Simulation summary

With r2SCAN, we obtain for Ti3C2O [C2/m] an absorption of a small sphere in water (400 to 700 nm) of 18 μm²/μm³ and an absorption of a small sphere in water (700 to 1350 nm) of 10 μm²/μm³. With r2SCAN, we obtain for Cu5Ag2 [I4/mmm] an absorption of a small sphere in water (400 to 700 nm) of 29 μm²/μm³ and an absorption of a small sphere in water (700 to 1350 nm) of 1.1 μm²/μm³. With r2SCAN, we obtain for EuRu4P12 [Im-3] an absorption of a small sphere in water (400 to 700 nm) of 4.7 μm²/μm³ and an absorption of a small sphere in water (700 to 1350 nm) of 3.7 μm²/μm³. With r2SCAN, we obtain for SnTaS2 [P-6m2] an absorption of a small sphere in water (400 to 700 nm) of 20 μm²/μm³ and an absorption of a small sphere in water (700 to 1350 nm) of 6.2 μm²/μm³. Calculations on La2Pd3Zn5 [Ibam] with r2SCAN yield an absorption of a small sphere in water (400 to 700 nm) of 25 μm²/μm³ and an absorption of a small sphere in water (700 to 1350 nm) of 4.1 μm²/μm³. With r2SCAN, we obtain for MgZrAu2 [Fm-3m] an absorption of a small sphere in water (400 to 700 nm) of 22 μm²/μm³ and an absorption of a small sphere in water (700 to 1350 nm) of 7.0 μm²/μm³. Calculations on Ti3VC4 [I4/mmm] with r2SCAN yield an absorption of a small sphere in water (400 to 700 nm) of 10 μm²/μm³ and an absorption of a small sphere in water (700 to 1350 nm) of 5.8 μm²/μm³. With r2SCAN, we obtain for TiPd4Pt3 [Immm] an absorption of a small sphere in water (400 to 700 nm) of 10 μm²/μm³ and an absorption of a small sphere in water (700 to 1350 nm) of 2.5 μm²/μm³.